First-principles data

Crystal, Space group, Case, Functional, Remark, Result
c-In2O3, -, "O vacancy complexed with a substitutional Mg impurity at the In site (V_O–Mg_In), charge +1, on the In site with 6 O at 2.13 to 2.23 Å, atom: O with 1 Mg at 2.10 Å and 3 In at 2.11 to 2.27 Å, 2.1 Å from the defect", HSE06 ΔSCF on r²SCAN geometries, such values missed their lab check, O 1s XPS chemical shift relative to the defect-free host 0.38 eV
amorphous Al2O3 on amorphous InGa3Zn2O8, -, O atom (bonded to 3 Al at 1.74 to 1.89 Å; 2.5 Å from the defect's centre; 5.1 Å into the amorphous Al2O3 from the interface) at an O vacancy (charge 0; 5.2 Å into the amorphous Al2O3 from the interface) in a stack, PBEsol ΔSCF on HSE06 geometries, atoms' shifts narrowly missed their lab check; one small model of the interface; includes this model's interface dipole, ΔBE(O 1s) vs. the interior mean of defect-free amorphous InGa3Zn2O8 -0.50 eV; initial-state contribution to the O 1s core-level shift relative to the mean line position inside defect-free amorphous InGa3Zn2O8 -1.32 eV; final-state shift ΔEFS(O 1s) vs. the mean line inside a-InGa3Zn2O8 without the defect 0.82 eV
wurtzite ZnO, #186, "substitutional Sn impurity at the Zn site complexed with a substitutional Cu impurity at the Zn site (Sn_Zn–Cu_Zn), charge +1, atom: O with 1 Sn at 1.98 Å and 3 Zn at 2.05 to 2.10 Å, 2.0 Å from the defect", HSE06 ΔSCF on r²SCAN geometries, such values missed their lab check, O 1s XPS chemical shift relative to the defect-free host 1.36 eV
HfO2 on (110) GaAs, -, O atom (bonded to 3 Hf at 2.06 to 2.10 Å; 4.2 Å into the amorphous HfO2 from the interface) in a stack, HSE06 ΔSCF, atoms' shifts narrowly missed their lab check; one small model of the interface, O 1s chemical shift from the average binding energy in the bulk-like region of the amorphous HfO2 0.39 eV
alpha-Al2O3, -, "oxygen divacancy (V_O–V_O), charge 0, atom: O with 4 Al at 1.85 to 1.99 Å, 2.5 Å from the defect", r²SCAN ΔSCF, such values missed their lab check, O 1s XPS chemical shift relative to the defect-free host -0.18 eV; O 1s initial-state CLS vs. defect-free bulk 0.10 eV; final-state relaxation contribution to the O 1s BE shift from the perfect-lattice value -0.28 eV
beta-Ga2O3, -, "substitutional N impurity at the O site complexed with a substitutional Ge impurity at the Ga site (N_O–Ge_Ga), charge 0, on the Ga site with 4 O at 1.84 to 1.87 Å and the O site with 4 Ga at 1.87 to 2.07 Å, atom: O with 1 Ge at 1.80 Å and 2 Ga at 1.88 to 1.99 Å, 1.8 Å from the defect", PBEsol ΔSCF on r²SCAN geometries, such values missed their lab check, O 1s binding energy shift with respect to the corresponding site in the pristine bulk 0.49 eV; O 1s core-level shift with respect to the site-averaged pristine bulk value 0.60 eV
a-Al2O3-coated a-InGaZnO4, -, O atom (bonded to 2 Ga at 1.88 to 1.98 Å and 1 Zn at 1.97 Å; 2.9 Å from the defect's centre; 2.6 Å into the amorphous InGaZnO4 from the interface) at a Ga vacancy with added 2 H (charge -1; 2.0 Å into the amorphous InGaZnO4 from the interface) in a stack, r²SCAN ΔSCF on HSE06 geometries, atoms' shifts narrowly missed their lab check; one small model of the interface; includes a wider rearrangement of the stack; a lower structure may be missing, O 1s core-level shift (CLS) referenced to the same atom in the defect-free cell -0.41 eV
Al-doped HfO2/SiO2 on Si(001), -, O atom (bonded to 2 Si at 1.60 to 1.64 Å with an angle of 152°; 3.3 Å from the defect's centre; 1.0 Å into the amorphous SiO2 from the Si/SiO2 interface at the channel's upper face) at a Si dangling bond (backed by three Si) (charge 0; spin moment 1 μB; 0.7 Å into the Si from the Si/SiO2 interface at the channel's upper face) in a stack, r²SCAN ΔSCF on HSE06 geometries, atoms' shifts narrowly missed their lab check; one small model of the interface; the mean of any spin-split line, O 1s core-electron binding energy (CEBE) minus its mean inside the amorphous SiO2 on the channel's top face without the defect -0.71 eV
bare (10-10) face of GaN, -, "O atom (bonded to H and C; donating an H bond to N) of intact adsorbed acetic acid, adsorption density 1.01 nm⁻²", r²SCAN ΔSCF on r²SCAN+rVV10 geometries, "not checked against measurements; at best metastable, as a reacted form is lower", O 1s BE shift (ref. O bound to H and C in AcOH gas) -3.69 eV; initial-state part of the O 1s shift (relative to O bonded to H and C in gaseous AcOH) -1.62 eV; final-state (screening) part of the O 1s shift (relative to O bonded to H and C in gaseous AcOH) -2.07 eV
TiN(001)/a-Al2O3/TiN(001) MIM structure with 5.2 added oxygen atoms per nm², -, O atom (bonded to 3 Al at 1.77 to 1.92 Å; 2.7 Å from the defect's centre; 3.8 Å into the amorphous Al2O3 from the electrode's outer plane) at H on O's site (1.8 Å into the amorphous Al2O3 from the electrode's outer plane) in a stack, LAK ΔSCF on r²SCAN geometries, "atoms' shifts narrowly missed their lab check; one small model of the interface; the stack has a lower, rebuilt form; the shift's zero is unsure by a few tenths of an eV", O 1s core-level shift (CLS) referenced to the average binding energy 3 to 5.5 Å from the metal in amorphous Al2O3 with the defect absent 0.38 eV
amorphous In-Ga oxide (In:Ga = 1:2), -, "O atom (neighbours Ga at 1.85 Å (which has 5 O), Ga at 1.93 Å (4 O), In at 2.09 Å (6 O); 3.81 Å from the defect) at interstitial H (charge -1; as H on metal; nearest metals In at 1.8 Å, Ga at 1.9 Å, Ga at 3.2 Å, In at 3.3 Å and Ga at 3.7 Å)", r²SCAN ΔSCF, "not checked against measurements; a learned potential made the glass; usually not the lowest form at this charge; without the cell's charged background, about 0.2 eV higher per unit of positive charge", "O 1s chemical shift in binding energy, referenced to the average of all O sites in the defect-free film -0.55 eV"
amorphous oxide of In and Zn in the atomic ratio 1:3, -, "O atom (neighbours Zn at 2.02 Å (which has 4 O), Zn at 2.03 Å (4 O), Zn at 2.08 Å (4 O), In at 2.17 Å (6 O)), sample 4, generated by quenching, no defect introduced", r²SCAN ΔSCF, not checked against measurements; a learned potential made the glass, "O 1s chemical shift in binding energy, referenced to the average of all O sites in the defect-free film 0.26 eV"